First-principles data

With MACE-MPA-0 (machine-learned potential), we obtain for NiAs-type nickel(II) telluride [P63/mmc] ((0001) in-plane biaxial strain of +1%) (remark: without LO-TO splitting) a highest-frequency Γ mode without LO–TO splitting of 199 cm^-1.